DFT results

AlCoTi$_{4}$N$_{2}$ (space group P-6m2)
functional: r2SCAN
cell parameter a: 2.951 Å
unit-cell edge length c: 13.06 Å
calculated density: 5.148 g/cm^3
mean NN distance: 2.230 Å
distance from nitrogen to the closest atom in its first coordination shell: 2.074 Å
maximum distance from N to its first-shell neighbors: 2.096 Å

ZrBaO$_{3}$ (space group P6$_{3}$/mmc)
functional: BLYP
computed lowest direct bandgap: 3.163 eV
measured: ZrBaO3 (cubic perovskite, Pm-3m): smallest direct gap = 5.3 eV (Gamma-Gamma)

AlBNP (space group P-6m2)
functional: PBE+D3(BJ)
formation energy: -0.42 eV per atom

Al$_{5}$Ni (space group C2/m), +4.5% biaxial strain in the (001) plane
functional: EAM (force field)
mean atomic volume: 15.4 Å³/atom